With r2SCAN, we obtain for Ti₅Mg₂C₃ [R3̄m, rhombohedral] a CIELAB lightness L* of 71, an a* (CIELAB colour) of 4, a b* of 2 and a CIELAB chroma of 5. With r2SCAN+rVV10, we obtain for Y₆Ge₂Te₃Se [C2/m, monoclinic] a CIELAB lightness L* of 64, an a* (CIELAB colour) of 2, a b* of 3 and a CIELAB chroma of 3. With r2SCAN, we obtain for YLaPS [R3m, rhombohedral] a CIELAB lightness L* of 49, an a* (CIELAB colour) of -11, a b* of -16 and a CIELAB chroma of 19. With r2SCAN, we obtain for Sn₂Pd₉Ti [P4/mmm, tetragonal] a CIELAB lightness L* of 85, an a* (CIELAB colour) of -3, a b* of 6 and a CIELAB chroma of 6.